Simulation summary

Crystal; Symmetry; System; Functional; Result; experiment
La2IrCu3; Fmmm; -; r2SCAN; "width of the hyperbolic frequency range 0.00 eV; average imaginary part of the interband relative permittivity (800–2500 nm) 33"; -
SrMg(CO3)2; R-3; -; r2SCAN with spin–orbit coupling; "VB spin splitting 0.00 meV; VB spin-splitting coefficient α 0.00 eV Å; magnitude of the conduction-band spin splitting 0.00 meV; spin-splitting coefficient α for conduction electrons 0.00 eV Å"; -
Nd2Te3; Pnma; -; r2SCAN+rVV10; E_f -1.74 eV per atom; Nd2Te3 (phase not stated): formation enthalpy -190 kcal/mol (298 K)
Ca2Pb; Pnma; -; r2SCAN; "modulus of rigidity 18.2 GPa; Young's modulus (Y) 45.7 GPa; negative ratio of transverse to axial strain 0.25; density ρ 4.88 g/cm3; bulk modulus under hydrostatic loading 29.3 GPa; universal elastic anisotropy (AU) 0.58"; -
YZr4N6; Cmcm; -; r2SCAN; "electric field gradient Vzz at Y 10.0 ×10²¹ V/m²; EFG asymmetry parameter η at the Y site 0.53"; -
ZrSnGe; Cmcm; -; r2SCAN; "mean Bader atomic volume of zirconium 15.8 Å^3; mean Bader atomic volume of tin 23.6 Å^3; mean Bader atomic volume of germanium 22.5 Å^3"; -
Y2AlSn2; Immm; -; r2SCAN; "CIELAB lightness 76; a* (CIELAB colour) 2; CIE 1976 b* coordinate 0.00; CIE 1976 a,b chroma 2"; -
K4Ca(CN2)3; Im-3m; -; r2SCAN; "electric field gradient Vzz at K -0.21 ×10²¹ V/m²; EFG asymmetry parameter η at the K site 0.00; magnitude of the K quadrupole coupling constant 0.306 MHz; highest pure quadrupole resonance frequency of potassium 0.153 MHz; electric field gradient Vzz at Ca 0.00 ×10²¹ V/m²; electric field gradient Vzz at C -3.70 ×10²¹ V/m²"; -
LaMn2PN; Cmcm; -; r2SCAN; "single-crystal elastic constant C44 77.2 GPa; single-crystal elastic constant C55 88.6 GPa; single-crystal elastic constant C66 85.7 GPa"; -
La2Pd3Ga4Si; P-4m2; -; r2SCAN; "Ga 4s PDOS per atom integrated over occupied states 1.1; centre of gravity of the occupied Ga 4s states with respect to the Fermi energy -6.53 eV; Ga 4p PDOS per atom integrated over occupied states 2.1; centre of gravity of the occupied Ga 4p states with respect to the Fermi energy -2.86 eV; Si 3p PDOS per atom integrated over occupied states 2.7; centre of gravity of the occupied Si 3p states with respect to the Fermi energy -3.63 eV"; -
La2MgO4; Cmce; -; r2SCAN; energy offset between the first and second valence bands 0.00 eV; -
K6TcP4; P63mc; -; r2SCAN+rVV10; "ρλ along the worst axis 202 ×10⁻¹⁶ Ω m²; spin polarization of the current 100 %"; -
Ga2AlAsTe3; Cm; -; r2SCAN+rVV10; "single-crystal elastic constant C11 95.4 GPa; single-crystal elastic constant C12 13.3 GPa; single-crystal elastic constant C13 23.0 GPa; single-crystal elastic constant C22 95.0 GPa; single-crystal elastic constant C23 26.2 GPa; single-crystal elastic constant C33 78.9 GPa"; -
Ti3SnC; Cmcm; -; r2SCAN; g(EF) 0.54 per eV per atom; -
YbBO3; R-3c; -; r2SCAN; "magnitude of the O quadrupole coupling constant 3.30 MHz; highest pure quadrupole resonance frequency of oxygen 0.876 MHz"; -
Ca3Ni4Ge2; C2/m; -; r2SCAN; "electric field gradient Vzz at Ge 11.2 ×10²¹ V/m²; EFG asymmetry parameter η at the Ge site 0.26; magnitude of the Ge quadrupole coupling constant 52.9 MHz; highest pure quadrupole resonance frequency of germanium 8.76 MHz"; -
LaRhSn; P-62m; 119Sn Mössbauer spectrum; r2SCAN; "tin isomer shift referenced to SnO2 or CaSnO3 1.81 mm/s; Sn quadrupole splitting 0.81 mm/s; electric field gradient Vzz at Sn -8.88 ×10²¹ V/m²; EFG asymmetry parameter η at the Sn site 0.80"; -
MgNi2O4; I41/a; -; r2SCAN+U; "dE_g/dP 5.6 meV/GPa; calculated dE_g/d ln V -0.99 eV; calculated direct-gap volume deformation potential aV -1.40 eV; slope of ln(magnetic moment) vs. ln(volume) 0.99; bulk modulus under hydrostatic loading 177 GPa"; -
Ca3In2Ga9; Immm; -; r2SCAN; "CIELAB lightness 84; a* (CIELAB colour) 1; CIE 1976 b* coordinate -2; CIE 1976 a,b chroma 2"; -
ScZrMn4; F-43m; -; r2SCAN; "modulus of rigidity 76.2 GPa; Young's modulus (Y) 170 GPa; negative ratio of transverse to axial strain 0.12; density ρ 5.99 g/cm3; bulk modulus under hydrostatic loading 74.0 GPa; universal elastic anisotropy (AU) 0.07"; -
Cs2SrBr3Cl; Immm; -; HSE06; calculated band gap Eg 5.58 eV; -
La6NiSb2; P-62m; -; r2SCAN+rVV10; "La 5d partial density of states at the Fermi level per eV per La atom 0.92; La 4f partial density of states at the Fermi level per eV per La atom 0.092; Ni 3d partial density of states at the Fermi level per eV per Ni atom 0.25; Sb 5s partial density of states at the Fermi level per eV per Sb atom 0.016; Sb 5p partial density of states at the Fermi level per eV per Sb atom 0.13"; -
C28H20N2O4; P-1; -; r2SCAN+rVV10; "electric field gradient Vzz at N -10.1 ×10²¹ V/m²; EFG asymmetry parameter η at the N site 0.11; magnitude of the N quadrupole coupling constant 4.99 MHz; highest pure quadrupole resonance frequency of nitrogen 3.88 MHz"; -
(SCl3)(AsF6); P212121; -; r2SCAN+rVV10; "electric field gradient Vzz at As -0.85 ×10²¹ V/m²; EFG asymmetry parameter η at the As site 0.65; magnitude of the As quadrupole coupling constant 6.36 MHz; highest pure quadrupole resonance frequency of arsenic 3.39 MHz; electric field gradient Vzz at S -17.6 ×10²¹ V/m²; EFG asymmetry parameter η at the S site 0.05"; -
C5H9NO2; P212121; -; HSE06; "calculated smallest direct gap 6.52 eV; calculated band gap including spin-orbit coupling 6.37 eV"; -
C21H21ClO3Sn; R3; -; r2SCAN+rVV10; me* 1.30 mₑ; -
Ba3Sn2VO9; C2/m; -; r2SCAN+U; "mean Bader atomic volume of barium 21.0 Å^3; mean Bader atomic volume of tin 9.6 Å^3; mean Bader atomic volume of vanadium 7.0 Å^3; mean Bader atomic volume of oxygen 12.6 Å^3"; -
C6H4Br2S3; P21/c; -; r2SCAN+rVV10 shifted to the HSE06 gap; "direct-transition absorption onset at α = 1 × 10⁴ cm⁻¹ 3.87 eV; calculated absorption onset energy minus bandgap 0.06 eV; direct-transition absorption onset at α = 10 × 10⁴ cm⁻¹ 3.93 eV; direct contribution to the absorption coefficient at 589 nm 0.00 per μm; ideal PCE at 0.5 μm absorber thickness (direct transitions only) 0.1 %"; -
CuSeO3; P21/c; -; r2SCAN+rVV10; VB1–VB2 splitting in the spin channel of the VBM 0.00 eV; -
FeGaCm3S7; P63; -; r2SCAN; calculated band gap Eg 0.70 eV; -
Pd2CuAu6; C2/m; -; r2SCAN; "mean Bader atomic volume of palladium 15.4 Å^3; mean Bader atomic volume of copper 11.6 Å^3; mean Bader atomic volume of gold 17.6 Å^3"; -
LaPdGe; P-6m2; -; r2SCAN; "interband contribution to ε2 at 0.5 eV 39; interband contribution to ε2 at 0.75 eV 25; interband contribution to ε2 at 1 eV 14; interband contribution to ε2 at 1.25 eV 12; interband contribution to ε2 at 1.5 eV 17; interband contribution to ε2 at 2 eV 10"; -